We ran r²SCAN, harmonic on ReLaH9 (P-6m2) (element: H) and found that its 1D u_rms(H) at 298 K (r2SCAN) is 0.160 Å.
When PdLiH (P4/mmm) (element: H) is calculated with r²SCAN, harmonic, the 1D u_rms(H) at 298 K (r2SCAN) is 0.158 Å.